Calculated properties

MgZnO2 [R3m], at 2 GPa by GGA-PBEsol → cell volume per atom 11.7 Å³ per atom